Simulation summary

According to PBEsol, KLuO2 (space group P63/mmc, no. 194) has a calculated largest gap near EF of 3.656 eV and a calculated HOMO-LUMO energy gap ΔEHL of 3.656 eV.
According to PBEsol, TiRhP (space group F-43m, no. 216) has a bulk modulus B of 189 GPa.
At the HSE06 level, Ti2FeRh5B2 (space group P4/mbm, no. 127) shows a density of electronic states g(E) within roughly 0.4 eV on either side of the Fermi level of 0.271 states/eV per atom, a near-EF spin polarization of -31.56 % and a largest local magnetic moment (spin contribution) of 3.481 μ_B.
At the HISS level, the (010) facet of ordered Mg0.4Cd0.4Hg0.2S (space group Cm, no. 8) (film thickness 8.2 Å) shows a CBM depth below vacuum of 3.70 eV.
According to optB88-vdW, Cu-site Pb in K2CuNiF6 (space group I4/mmm, no. 139) (1/4 substitution) has a net spin magnetisation per cell of 5 μ_B and a largest local magnetic moment (spin contribution) of 1.471 μ_B.
At the r²SCAN level, the (001) facet of Au2Sn (space group I4/mmm, no. 139) (film thickness 12.7 Å) shows a density of electronic states g(E) within roughly 0.2 eV on either side of the Fermi level of 0.346 states/eV per atom.
At the r²SCAN level, Hf substituting for Al in WAlO4 (space group C2/m) (1 in 6) shows an a-axis lattice constant of 9.179 angstrom, a lattice constant c of 4.576 angstrom and a ⟨dNN⟩ (dopant site, 6-fold coordination) of 2.059 angstrom.
At the rVV10 level, Cl substituting for Se (site 3 of 4) in TaMo3Se8 (space group Pmm2) (1 in 16) shows a density of electronic states g(E) within roughly 0.4 eV on either side of the Fermi level of 0.439 states/eV per atom.
At the r2SCAN+SOC level, the (100) facet of ordered Ba0.5Ca0.5 (space group P4/nmm, no. 129) (film thickness 7.0 Å) shows a workfunction of 2.50 eV.
At the PBEsol level, Ga-site Ge in Ca3Ir2Ga (space group R-3c, no. 167) (1/4 substitution) shows a substitutional energy of -0.37 eV.
According to HSE06, a neutral La vacancy in La2RuPt3P4 (space group P-4m2) (30-atom cell) has a density of electronic states g(E) within roughly 0.4 eV on either side of the Fermi level of 0.363 states/eV per atom.
At the HSE06 level, GdLuO3 (space group Pnma) shows a largest local magnetic moment (spin contribution) of 6.925 μ_B.
At the PBEsol+DMFT level, O-site S (site 4 of 6) in In2CrMnO6 (space group P1, no. 1) (1/18 substitution) shows a highest long-lived on-site d-electron moment in the paramagnetic (PM) phase of 3.914 μ_B and a largest unscreened (instantaneous) d-shell local moment of 3.987 μ_B.
According to r²SCAN, the neutral C interstitial in La2Zn5Al3 (space group P-4m2, no. 115) (cell size N_atoms = 30) has a maximum host-atom displacement of 0.455 angstrom.
At the LDA level, a neutral vacancy on the In sublattice in AuAg6In2 (space group C2/m, no. 12) (36-atom supercell, referenced to the pure elements) (remark: doubtful: it includes the strain energy of another functional's geometry) shows an energy of formation of 2.01 eV.
At the PBEsol level, neutral Te on the Zn site (site 3 of 3) in ordered Cd0.25Zn0.75S0.5Te0.5 (space group Pm, no. 6) (cell size N_atoms = 32) shows a calculated largest gap near EF of 0.405 eV and a calculated HOMO-LUMO energy gap ΔEHL of 0.405 eV.